Relaxed structures from a DFT study of these cases:
- tetrakis(dimethylamido)hafnium adsorbed on β-Si3N4(0001) with 6.0 Cl and 6.0 NH per nm²
- the reaction Cl* + Hf(NMe2)4 → NMe2* + HfCl(NMe2)3 (Hf(NMe2)4 = tetrakis(dimethylamido)hafnium) on β-Si3N4(0001) with 6.0 Cl and 6.0 NH per nm²

They can include metastable forms and reference structures, such as a clean host or a free molecule. Learned potentials proposed many of the starting structures, and made any amorphous part.

A slab (C8Cl9H51HfN64Si45), relaxed in r2SCAN+rVV10 with the first 60 atoms held:
178
Lattice="13.1581 0 0 -6.5791 11.3953 0 0 0 30" pbc="T T F"
H 10.907 0.976 6
H 6.859 1.361 6
H 1.971 1.461 6
H 4.328 4.775 6
H 0.28 5.159 6
H 8.55 5.26 6
H -2.251 8.573 6
H 6.859 8.958 6
H 1.971 9.058 6
H 4.546 1.866 6.36
H -0.657 2.727 6.36
H 9.268 3.005 6.359
H -2.033 5.664 6.36
H 5.922 6.525 6.36
H 2.69 6.803 6.359
H 4.546 9.463 6.36
H -0.657 10.323 6.36
H -3.89 10.602 6.359
N 8.772 0 7.197
Si 10.487 0.212 7.197
Si 7.731 1.378 7.197
Si 1.52 2.207 7.197
N -0.203 2.392 7.197
N 4.609 2.426 7.197
N 8.752 2.779 7.197
N 2.193 3.798 7.197
Si 3.908 4.011 7.197
Si 1.152 5.177 7.197
Si 8.099 6.006 7.197
N -1.97 6.225 7.197
N 6.376 6.19 7.197
N 2.173 6.577 7.197
N -4.386 7.597 7.197
Si -2.672 7.809 7.197
Si 7.731 8.975 7.197
Si 1.52 9.804 7.197
N -0.203 9.989 7.197
N 4.609 10.023 7.197
N -4.406 10.375 7.197
N 4.386 0 8.649
N 10.985 1.02 8.649
N 1.97 1.372 8.649
N 6.782 1.406 8.649
Si 5.059 1.591 8.649
Si -1.152 2.42 8.649
Si 9.251 3.586 8.649
N -2.193 3.798 8.649
N 4.406 4.818 8.649
N 0.203 5.205 8.649
N 8.549 5.171 8.649
Si -1.52 5.39 8.649
Si 5.427 6.218 8.649
Si 2.672 7.384 8.649
N 4.386 7.597 8.649
N -2.173 8.617 8.649
N 1.97 8.969 8.649
N 6.782 9.003 8.649
Si 5.059 9.188 8.649
Si -1.152 10.017 8.649
Si -3.908 11.183 8.649
N 8.772 0 10.104
Si 10.489 0.206 10.099
Si 7.736 1.384 10.097
Si 1.512 2.209 10.098
N -0.215 2.388 10.1
N 4.617 2.419 10.097
N 8.755 2.79 10.098
N 2.192 3.798 10.105
Si 3.909 4.004 10.098
Si 1.156 5.182 10.099
Si 8.092 6.007 10.098
N -1.961 6.216 10.099
N 6.365 6.187 10.097
N 2.176 6.588 10.097
N -4.386 7.597 10.104
Si -2.669 7.802 10.099
Si 7.736 8.98 10.098
Si 1.513 9.807 10.098
N -0.214 9.986 10.098
N 4.618 10.016 10.098
N -4.403 10.386 10.097
N 6.785 1.39 11.549
N 4.389 4.825 11.55
N 1.983 8.981 11.55
N 4.386 0 11.647
N 10.968 1.025 11.552
N 1.982 1.383 11.55
Si 5.069 1.588 11.556
Si -1.16 2.411 11.561
Si 9.248 3.596 11.559
N 0.208 5.188 11.552
N 8.561 5.181 11.551
Si -1.509 5.384 11.559
Si 5.418 6.213 11.555
Si 2.671 7.396 11.555
N 4.386 7.599 11.644
N -2.189 8.621 11.551
N 6.787 8.987 11.55
Si 5.07 9.186 11.558
Si -1.161 10.009 11.557
Si -3.909 11.193 11.557
N -2.193 3.797 11.651
N -0.142 2.387 12.929
N 4.578 2.481 12.92
N 8.719 2.725 12.924
N 6.435 6.195 12.919
N -2 6.275 12.925
N 2.148 6.524 12.92
N -0.143 9.986 12.922
N 4.579 10.076 12.924
N -4.435 10.32 12.921
Si 10.464 0.219 12.995
Si 7.734 1.355 12.99
Si 1.538 2.223 12.992
Si 3.886 4.02 12.992
Si 1.159 5.158 12.993
Si 8.113 6.021 12.991
Si -2.692 7.814 12.993
Si 7.737 8.951 12.991
Si 1.536 9.819 12.991
N 2.193 3.799 13.061
N -4.385 7.595 13.057
N 2.191 11.394 13.057
H 4.573 1.952 13.782
H -0.599 2.653 13.793
H 9.183 2.982 13.787
H -2.004 5.746 13.789
H 5.978 6.456 13.784
H 2.602 6.791 13.784
H 4.585 9.551 13.789
H -0.599 10.251 13.786
H -3.972 10.579 13.783
Cl 10.948 1.093 14.803
Cl 2.068 1.343 14.79
Cl 6.712 1.342 14.789
Cl 4.389 4.896 14.797
Cl 8.607 5.15 14.797
Cl 0.159 5.166 14.799
Cl -2.193 8.693 14.799
Cl 2.045 8.948 14.798
Cl 6.731 8.946 14.796
H 10.982 3.713 16.001
H -0.062 2.379 16.531
H 4.51 9.837 16.556
C 10.849 3.8 17.092
H 8.498 1.427 17.218
H 5.727 10.946 17.194
H 9.778 3.879 17.291
H -1.84 4.751 17.392
C 4.967 10.214 17.485
C -0.315 2.562 17.586
H 7.407 2.727 17.71
N 11.415 2.675 17.794
H 2.437 9.452 17.823
H 0.217 3.475 17.895
C 7.837 1.766 18.03
H 5.482 9.365 17.961
H 7.015 1.036 18.092
H 0.1 1.731 18.17
N 3.98 10.803 18.358
C 2.951 9.847 18.713
Hf 10.502 1.337 19.033
N 8.568 1.876 19.277
H 3.367 8.985 19.256
H 2.194 10.311 19.353
H 7.277 3.27 20.2
C 7.736 2.287 20.381
H 6.915 1.576 20.558
H -1.215 3.43 20.657
N 11.434 1.399 20.839
H 8.329 2.354 21.294
C -1.078 2.593 21.346
H 4.553 10.776 21.328
H 0.004 2.442 21.481
C 11.619 0.272 21.729
H 12.685 0.037 21.87
H -1.487 2.892 22.322
H 11.197 0.47 22.726

A slab (C2Cl8H33N61Si45), relaxed in r2SCAN+rVV10 with the first 60 atoms held:
149
Lattice="13.1581 0 0 -6.5791 11.3953 0 0 0 30" pbc="T T F"
H 10.907 0.976 6
H 6.859 1.361 6
H 1.971 1.461 6
H 4.328 4.775 6
H 0.28 5.159 6
H 8.55 5.26 6
H -2.251 8.573 6
H 6.859 8.958 6
H 1.971 9.058 6
H 4.546 1.866 6.36
H -0.657 2.727 6.36
H 9.269 3.005 6.359
H -2.033 5.664 6.36
H 5.922 6.525 6.36
H 2.689 6.803 6.359
H 4.546 9.463 6.36
H -0.657 10.323 6.36
H -3.89 10.602 6.359
N 8.772 0 7.197
Si 10.487 0.212 7.197
Si 7.731 1.379 7.197
Si 1.52 2.207 7.197
N -0.203 2.392 7.197
N 4.609 2.426 7.197
N 8.752 2.779 7.197
N 2.193 3.798 7.197
Si 3.908 4.011 7.197
Si 1.152 5.177 7.197
Si 8.099 6.006 7.197
N -1.97 6.225 7.197
N 6.376 6.191 7.197
N 2.173 6.577 7.197
N -4.386 7.597 7.197
Si -2.672 7.809 7.197
Si 7.731 8.975 7.197
Si 1.52 9.804 7.197
N -0.203 9.989 7.197
N 4.609 10.023 7.197
N -4.406 10.375 7.197
N 4.386 0 8.649
N 10.985 1.02 8.649
N 1.97 1.372 8.649
N 6.783 1.406 8.649
Si 5.059 1.591 8.649
Si -1.152 2.42 8.649
Si 9.251 3.586 8.649
N -2.193 3.799 8.649
N 4.406 4.818 8.649
N 0.203 5.205 8.649
N 8.549 5.171 8.649
Si -1.52 5.389 8.649
Si 5.427 6.218 8.649
Si 2.672 7.384 8.649
N 4.386 7.597 8.649
N -2.173 8.617 8.649
N 1.97 8.969 8.649
N 6.782 9.003 8.649
Si 5.059 9.188 8.649
Si -1.152 10.017 8.649
Si -3.908 11.183 8.649
N 8.774 0.002 10.103
Si 10.49 0.204 10.098
Si 7.739 1.387 10.096
Si 1.511 2.207 10.097
N -0.216 2.39 10.099
N 4.621 2.42 10.1
N 8.753 2.794 10.103
N 2.193 3.795 10.101
Si 3.909 4.005 10.096
Si 1.156 5.178 10.095
Si 8.092 6.001 10.114
N -1.963 6.217 10.097
N 6.364 6.184 10.096
N 2.175 6.584 10.094
N 8.773 7.594 10.106
Si -2.673 7.802 10.093
Si 7.738 8.975 10.098
Si 1.516 9.808 10.094
N -0.211 9.989 10.092
N 4.622 10.015 10.1
N -4.402 10.385 10.097
N 10.969 1.026 11.55
N 1.984 1.379 11.549
N 6.788 1.387 11.549
N 4.381 4.83 11.546
N 0.199 5.176 11.543
N -2.191 8.633 11.536
N 1.998 8.978 11.539
Si -1.155 10.015 11.549
Si 5.072 1.595 11.563
Si -1.166 2.417 11.557
Si 9.231 3.609 11.572
N 8.554 5.189 11.572
Si -1.517 5.386 11.555
Si 5.428 6.209 11.56
Si 2.675 7.389 11.55
N 6.792 8.972 11.553
Si 5.076 9.178 11.558
Si -3.909 11.188 11.558
N 4.388 0.006 11.659
N 10.954 3.799 11.662
N 4.389 7.593 11.651
N -0.149 2.382 12.924
N 4.599 2.505 12.933
N 8.7 2.724 12.941
N 6.436 6.175 12.926
N -1.974 6.298 12.921
N 2.125 6.524 12.912
N -0.123 9.978 12.9
N 4.597 10.077 12.925
N -4.442 10.314 12.919
Si 10.477 0.215 12.989
Si 7.737 1.331 12.986
Si 1.529 2.215 12.987
N 2.18 3.791 13.044
Si 3.868 4.03 12.982
Si 1.148 5.149 12.98
Si -2.687 7.83 12.976
Si 7.746 8.93 12.993
Si 1.552 9.809 12.98
Si 8.124 5.99 13.079
N -4.367 7.584 13.087
N 2.209 11.385 13.052
H 4.552 1.96 13.785
H -0.602 2.65 13.787
H 9.2 2.973 13.785
H -1.925 5.78 13.788
H 5.969 6.466 13.776
H 2.582 6.784 13.776
H 4.603 9.551 13.79
H -0.571 10.267 13.759
H -3.97 10.566 13.778
H 6.836 3.934 14.466
N 8.462 5.264 14.587
Cl -2.159 8.793 14.748
Cl 10.959 1.102 14.8
Cl 6.667 1.18 14.765
Cl 2.055 1.348 14.791
Cl 4.276 4.959 14.792
Cl 0.15 5.136 14.798
Cl 2.06 8.94 14.789
Cl 6.729 8.928 14.802
C 7.557 4.301 15.188
H -3.219 6.608 15.291
H 8.107 3.443 15.591
C 9.452 5.679 15.563
H 10.217 4.906 15.725
H 7.01 4.757 16.023
H 8.966 5.858 16.529
